DFT results

ωB97M-V/SMD//B3LYP-D4 gives the aqueous cleavage of the Si-N bond of Si(NH2)2F-NHSiH3 (a cluster model of silicon nitride) by acid hydrolysis with H3O⁺ (2 further explicit waters, etchant at 1 mol/L, associative path) (remark: this method missed its lab check) an electronic complexation energy (reactant complex minus separated reactants) of -72.5 kJ/mol, a relative electronic energy of TS1 (Si–O bond forming, separated reactants = 0) of -63.9 kJ/mol, an electronic energy of adduct IM1 with respect to the separated reactants of -99.3 kJ/mol, a relative electronic energy of TS2 (3 H transfers, separated reactants as zero) of -84.7 kJ/mol, an electronic energy of the second intermediate (adduct) relative to the isolated reactants of -160.5 kJ/mol and an electronic energy of transition state 3, where the silicon–oxygen bond forms, relative to infinitely separated reactants of -129.6 kJ/mol.

r²SCAN-D4/SMD//B3LYP-D4 gives the aqueous cleavage of the Si-N bond of Si(NH2)3-NHSi(CH3)3 (a cluster model of SiCN) by acid hydrolysis with H3O⁺ (3 further explicit waters, etchant at 1 mol/L, associative path) (remark: this method missed its lab check; the vibrations don't confirm a saddle) a ΔG(TS6, Si–N cleavage) vs. separated reactants at 25 °C of -44.5 kJ/mol.

r²SCAN+rVV10 gives trimethoxy(propyl)silane adsorbed on Cu₂O(100) with 5.6 bridging OH per 100 Å² (model for the native oxide on copper) (surface cell area 1.43 nm²) a shift in the slab cell's dipole moment caused by adsorption (positive end towards vacuum counted as positive) of 0.36 e Å, a zero-point correction to the adsorption energy, ΔE_ZPE of 0.05 eV and an entropy change on adsorption (harmonic approximation, 250 °C, 1 bar) of -218 J/(mol K).

RPBE predicts that carbon interstitial impurity at the Σ3 (112)[11̄0] symmetric tilt grain boundary of CsCl-type RhAl (one segregated atom for every 0.87 nm² of boundary) (remark: not checked against measurements) has a Rice-Wang change in work of separation per solute atom, solute at its most stable site on either fracture surface (negative if embrittling) of -0.92 eV.